{"compound": "SrSnSeTe", "space_group": "Pmm2", "method": "GGA-PBEsol", "lowest optical-branch frequency at the BZ center (negative for an imaginary mode) [cm^-1]": 41.74}
{"compound": "Hf2Zr3NbN6", "space_group": "P-62m", "method": "GGA-PBEsol", "elastic stiffness c33 [GPa]": 561.5, "elastic stiffness c44 [GPa]": 122.9, "Poisson's ratio (Voigt–Reuss–Hill average)": 0.259, "polycrystalline longitudinal sound velocity [km/s]": 7.107, "speed of sound (shear waves, polycrystal) [km/s]": 4.054, "Debye temperature from elastic wave velocities [K]": 595.7}
{"compound": "TiRhCuSn", "space_group": "F-43m", "method": "HSE", "remark": "doubtful: the cell is unstable against strain in DFT", "Hill-averaged shear modulus G_H [GPa]": 26.36, "Young's modulus (Voigt–Reuss–Hill average) [GPa]": 75.22, "elastic stiffness c11 [GPa]": 174.7, "elastic stiffness c12 [GPa]": 169.5, "elastic stiffness c44 [GPa]": 75.86, "Poisson's ratio (Voigt–Reuss–Hill average)": 0.427}
{"compound": "RuCuAl4", "space_group": "P3m1", "method": "GGA-PBEsol", "volume per atom [Å3/atom]": 14.6}
{"compound": "B2 MnPd", "space_group": "Pm-3m", "system": "+2% biaxial strain in (110), no Poisson relaxation", "method": "r²SCAN", "remark": "not the ground state", "DOS within ~0.2 eV of E_F [states/eV per atom]": 0.515, "DOS spin polarization near E_F [%]": -44.17, "largest local spin magnetic moment μ_spin [Bohr magnetons]": 4.293, "E(ε) − E(0) [meV/atom]": 9.878, "avg. in-plane stress (+ = tension) [GPa]": 5.165, "experimental value": "unstrained MnPd (P4/mmm): ordered moment = 4.4 μB (for Mn, neutron diffraction)"}
{"compound": "GaAl3Bi4", "space_group": "P-4m2", "system": "using the GaAl3Sb4 cell parameters", "method": "HSE", "calculated bandgap [eV]": 0.44}
{"compound": "HgHfN2", "space_group": "R-3m", "method": "HSE", "calculated bandgap [eV]": 1.53}
{"compound": "La2TaNb3Ru6", "space_group": "I4mm", "method": "r²SCAN", "volume per atom [Å3/atom]": 18.1}
{"compound": "CoCu", "space_group": "Pm-3m", "method": "r²SCAN+rVV10", "net magnetic moment μ [μB/atom]": 0.89}
{"compound": "Hg4Cd3Se2Te5", "space_group": "R3m", "system": "using the Hg4Zn3Se2Te5 cell parameters", "method": "HSE", "calculated bandgap [eV]": 0.21}
{"compound": "CaAl3Au4", "space_group": "P4/mmm", "method": "HSE", "calculated bandgap [eV]": 0.00}
{"compound": "Rb4HClBr2", "space_group": "P2/m", "system": "-3% uniaxial strain parallel to [001]", "method": "SOGGA", "remark": "without LO-TO splitting", "highest-frequency Γ mode without LO–TO splitting [cm^-1]": 453}
{"compound": "Sr4S2BrCl3", "space_group": "Cm", "method": "GGA-PBEsol", "static k value": 7.1}
{"compound": "W2O2I3Br5", "space_group": "P1", "method": "rVV10", "remark": "doubtful", "hole effective mass (harmonic mean over directions) [m₀]": 0.419}
{"compound": "LaPd2Al", "space_group": "P63/mmc", "method": "r²SCAN", "DOS within ~0.2 eV of E_F [states/eV per atom]": 0.525}
{"compound": "BaB2TiO6", "space_group": "R-3", "system": "using the BaB2HfO6 cell parameters", "method": "r²SCANh", "calculated E_g^dir [eV]": 3.528}